Simulation summary

With r2SCAN, we obtain for a neutral vacant hafnium site (14-fold site) in Hf<sub>3</sub>InN (space group Cmcm) (30-atom simulation cell) a mean outward relaxation of the nearest neighbours around the defect of 0.115 Å and a maximum displacement of a host atom from its unrelaxed position of 0.156 Å.
Calculations on Sr2MnPt3Si4 (space group P-4m2) with PBEsol yield a density of states within about 0.4 eV of the Fermi energy of 0.548 states/eV per atom, a spin polarization near the Fermi level of -6.43 %, a Voigt–Reuss–Hill shear modulus of 42.32 GPa, a modulus of elasticity (Hill average) of 111.0 GPa, an elastic stiffness coefficient c<sub>11</sub> of 153.2 GPa and an elastic stiffness coefficient c<sub>12</sub> of 35.70 GPa.
With HSE06, we obtain for Mg<sub>4</sub>ZnSTeSe<sub>3</sub> (space group P1) an onset energy of strong light absorption (abs. coeff. 10/μm) of 4.562 eV, a 589 nm reflectivity of 14.70 %, an index of refraction n for 589 nm light of 2.244, an imaginary part of the refractive index at 589 nm of 0.000, an index of refraction n for 193 nm light of 2.610 and an imaginary part of the refractive index at 193 nm of 1.923.
With r2SCAN, we obtain for the (110) face of Hf<sub>3</sub>RuPd<sub>2</sub> (space group P4/mmm) (9.0 Å thick layer) a workfunction of 4.0 eV.